At the r2SCAN level, an In/BAs(001) stack shows a specific interfacial energy of 0.320 J m-2. According to r2SCAN+rVV10, GeS(100) covered by BiS₂(110) has a work of separation of 0.405 J m-2, a shortest interatomic distance across the interface of 2.53 angstrom and an interfacial dipole shift of -0.137 eV. According to r2SCAN+rVV10, CuAl₂(101) covered by In(101), coincidence cell 2 has a work of separation of 1.44 J m-2, a shortest interatomic distance across the interface of 2.68 angstrom and a Φ(In) − Φ(CuAl₂) of -0.763 eV. According to r2SCAN+rVV10, tetragonal ZrO₂(001) covered by BaSrTi₂O₆(110) [perovskite (100)] has a work of separation of 1.59 J m-2, a shortest interatomic distance across the interface of 1.92 angstrom and an interfacial dipole shift of -0.693 eV. According to r2SCAN+rVV10 with HSE06 band edges, MgTiO₃(0001) on hexagonal CdSe(0001)A has a valence band lineup (MgTiO₃ measured from CdSe) of -2.86 eV and a conduction band lineup (MgTiO₃ measured from CdSe) of 0.949 eV. At the r2SCAN level, ilmenite-type CuVO₃ [R3̄] shows a r²SCAN adhesion energy per unit area on palladium (001) of 1.02 J m-2. According to r2SCAN+rVV10, LaMg(100) covered by InBi(001) has a work of separation of 1.95 J m-2, a shortest interatomic distance across the interface of 3.08 angstrom and a Φ(InBi) − Φ(LaMg) of 2.11 eV. At the r2SCAN+rVV10 level, BeTe(100) covered by SiO₂(110) [I4̄2d] shows a work of separation of 1.19 J m-2, a shortest interatomic distance across the interface of 1.47 angstrom and an interfacial dipole shift of 0.970 eV. At the r2SCAN+rVV10 level, Fm-3m K2SiF6(111) on P63/mmc MoTe2(0001) shows a work of separation of 0.216 J m-2, a shortest interatomic distance across the interface of 3.46 angstrom and an interfacial dipole shift of -0.420 eV. At the r2SCAN+rVV10 level, Pna21 BeSiN2(010) on P63mc ZnO(10-10) shows a work of separation of 2.15 J m-2, a shortest interatomic distance across the interface of 1.69 angstrom and an interfacial dipole shift of 0.662 eV. According to r2SCAN+rVV10 with HSE06 band edges, SrS₂(112) on InGaP₂(001) [zincblende (100)] has a valence band lineup (SrS₂ measured from InGaP₂) of -0.173 eV and a conduction band lineup (SrS₂ measured from InGaP₂) of 0.422 eV. At the r2SCAN+rVV10 level, Fm-3m CaO(100) on Cmcm InI(010) shows a work of separation of 0.386 J m-2, a shortest interatomic distance across the interface of 3.07 angstrom and an interfacial dipole shift of -0.708 eV. According to r2SCAN+rVV10, CuAlSe₂(101) covered by Zr(0001) (remark: this method failed a lab check: work of separation) has a work of separation of 2.22 J m-2. According to a dielectric-dependent hybrid with spin–orbit coupling, SrSn0.25Ge0.75O3/SrHf0.25Ge0.75O3 on SrHf0.25Ge0.75O3(001) has a valence band lineup (SrSn₀.₂₅Ge₀.₇₅O₃ measured from SrHf₀.₂₅Ge₀.₇₅O₃) of 0.0251 eV, a calculated band gap Eg of SrSn₀.₂₅Ge₀.₇₅O₃ of 3.05 eV and a calculated band gap Eg of SrHf₀.₂₅Ge₀.₇₅O₃ of 4.68 eV. According to r2SCAN+rVV10, cubic ZrO₂(111) covered by hexagonal Co(0001) has a shortest interatomic distance across the interface of 2.03 angstrom and an interfacial dipole shift of 0.952 eV. At the r2SCAN+rVV10 level, BaAg₂(011) covered by Sn(100), coincidence cell 2 shows a work of separation of 1.13 J m-2, a shortest interatomic distance across the interface of 2.90 angstrom and a Φ(Sn) − Φ(BaAg₂) of 1.78 eV. At the r2SCAN+rVV10 level, GeSe(100) covered by NbP(001) shows a shortest interatomic distance across the interface of 2.58 angstrom and an interfacial dipole shift of 0.585 eV. According to r2SCAN+rVV10 with HSE06 band edges, MgCN₂(112̄0) on hexagonal CdSe(112̄0) has a valence band lineup (MgCN₂ measured from CdSe) of -0.526 eV and a conduction band lineup (MgCN₂ measured from CdSe) of 3.04 eV. At the r2SCAN+rVV10 with HSE06 band edges level, Si₂N₂O(110) on tetragonal ZrO₂(100), coincidence cell 2 shows a valence band lineup (Si₂N₂O measured from ZrO₂) of 1.14 eV and a conduction band lineup (Si₂N₂O measured from ZrO₂) of 2.10 eV. At the r2SCAN+rVV10 with HSE06 band edges level, the Ti₃AlC₂(0001)/InSb(110) interface, coincidence cell 3 (remark: this method failed a lab check: a barrier's change between two metals on one substrate) shows a Schottky barrier to the conduction band of -0.353 eV and a Schottky barrier to the valence band of 0.442 eV. According to r2SCAN, a CrW/a-ZrO₂ gate stack (remark: a learned potential made the glass) has a vacuum WF of the gate electrode with the dielectric removed of 4.28 eV and a work of separation with slabs frozen at the interface geometry of 3.16 J m-2. According to HSE06, Zn₃Se₂S [Cc] has a smallest HSE06 direct gap between the first and second conduction bands near the band edge (up to 5 eV) of 1.14 eV. According to r2SCAN+rVV10, P31c Si3N4(10-10) on R-3m Bi2Te3(0001) has a work of separation of 0.718 J m-2, a shortest interatomic distance across the interface of 2.06 angstrom and an interfacial dipole shift of -0.176 eV. According to r2SCAN+rVV10, Cmcm BaCu4S3(010) on I-42d CuGaS2(110) has a work of separation of 0.615 J m-2, a shortest interatomic distance across the interface of 2.43 angstrom and an interfacial dipole shift of -2.35 eV. At the r2SCAN+rVV10 level, Cu(100) covered by NiSb₂(010), coincidence cell 2 shows a work of separation of 1.95 J m-2, a shortest interatomic distance across the interface of 2.52 angstrom and a Φ(NiSb₂) − Φ(Cu) of 0.272 eV. At the r2SCAN with HSE06 band edges level, CdNi on amorphous HfSiO4 (remark: a learned potential made the glass; doubtful) shows a Schottky barrier to the valence band of 4.79 eV. According to HSE06 with spin–orbit coupling, the InGaP (In content 50%)/In₀.₃₇₅Al₀.₃₇₅Ga₀.₂₅P heterojunction, (001) orientation, at the in-plane lattice constant of GaAs has a conduction band lineup (In₀.₃₇₅Al₀.₃₇₅Ga₀.₂₅P measured from In₀.₅Ga₀.₅P) of 0.00165 eV, a valence band lineup (In₀.₅Ga₀.₅P measured from In₀.₃₇₅Al₀.₃₇₅Ga₀.₂₅P) of 0.166 eV, a calculated band gap Eg of In₀.₅Ga₀.₅P of 1.94 eV and a calculated band gap Eg of In₀.₃₇₅Al₀.₃₇₅Ga₀.₂₅P of 2.11 eV. At the r2SCAN+rVV10 level, Pm-3m Ni3Si(100) on Pbcn MgNb2O6(110), fit 4 (remark: this method failed a lab check: work of separation) shows a work of separation of 1.72 J m-2. At the r2SCAN+rVV10 level, tetragonal ZrO₂(001) covered by Sc₂O₃(100) shows a work of separation of 1.78 J m-2, a shortest interatomic distance across the interface of 2.11 angstrom and an interfacial dipole shift of -0.254 eV. According to r2SCAN+rVV10 with HSE06 band edges, P42/mnm MgF2(101) on Pnma Cs2S(101) has a valence band lineup (MgF₂ measured from Cs₂S) of -5.90 eV and a conduction band lineup (MgF₂ measured from Cs₂S) of 0.513 eV. According to r2SCAN, Mg3MoO6 [R-3] has a density ρ of 4.07 g/cc, an E_compound − E_competing phases of 61 meV/atom and a cohesion energy of 5.40 eV atom⁻¹. At the r2SCAN+rVV10 with HSE06 band edges level, MoO₃(100) on RbBr(100) shows a valence band lineup (MoO₃ measured from RbBr) of -2.28 eV and a conduction band lineup (MoO₃ measured from RbBr) of -4.43 eV.